Simulation summary

(10-10) YSeF surface [P63/mmc], 7.0 Å thick by PET-MAD-S 1.6+D3(BJ) (machine-learned potential) => surface energy γ 1.01 J/m2